intermetallic Nb₆Pt₃CuNi₂ [#12] (external pressure of 20 GPa) was studied in HSE06, where its volume per atom equals 14.0 Å³ per atom.

Ga₄BAs₅ [#160] was studied in optB88-vdW (remark: doubtful: it includes the strain energy of another functional's geometry), where its formation energy per atom equals -0.14 eV atom⁻¹.